Calculated properties

A surface Cu atom (bonded to H and 9 Cu, and to Si of the adsorbate; 0.1 Å above the adsorbate-free surface's top heavy atom) beside intact adsorbed Si2H6 on uncovered (111) face of copper (coverage 1.14 per nm²) was studied in RPBE ΔSCF on r2SCAN+rVV10 geometries (remark: its lab check passed, but had no case like this; partly dissociated, with a bond stretched by over 18%; at best metastable, as a reacted form is lower), where its binding energy of the Cu 2p3/2 photoemission line (zero at the Fermi level, calibrated using one measured line) equals 933.00 eV and its XPS chemical shift of Cu 2p3/2 from the substrate component equals 0.19 eV.